We ran r²SCAN on Mn-for-Co substitution at the coincidence-site-lattice interface of CoSi2(111) (Si-terminated) and TaN(0001) (WC-type, Ta-terminated) (one solute atom per 0.86 nm², with TaN strained -2.2% and -2.2% to fit a 7:12 surface-cell match at 10.9° rotation) (remark: not checked against measurements; an idealized interface, with no sites tried inside the TaN; the conductor would break within itself first) and found that its segregation energy at the TaN fracture surface relative to substitutional solute in bulk CoSi2 (negative if favourable) is 0.08 eV.
When Mn substituting for Co at the coincidence interface of Si-terminated CoSi2(111) with N-terminated wurtzite AlN(000-1) (one solute atom per 1.10 nm², with AlN strained 0.7% and 0.7% to fit a 9:13 surface-cell match at 13.9° rotation) is calculated with r²SCAN (remark: not checked against measurements; an idealized interface, with no sites tried inside the AlN; the conductor would break within itself first; includes a transfer of charge that parted faces wouldn't have), the segregation energy at the AlN fracture surface relative to substitutional solute in bulk CoSi2 (negative if favourable) is -2.61 eV.